| Formula | Symmetry | System | Theory | Calculated lowest direct band-gap energy E_dir [eV] |
|---|---|---|---|---|
| CdIn4P4Se | R3m | - | r²SCAN | 0.865 |
| monoclinic B3PAsSb | #8 | -0.8% uniaxial deformation along [100] | GGA-PBEsol | 0.967 |
| ZnCN2 | I-42d | at 4 GPa | HSE06 | 5.427 |
| Hg4ZnS4Se | R3m | on the lattice of Cd4ZnS4Se | HSE06 | 0.710 |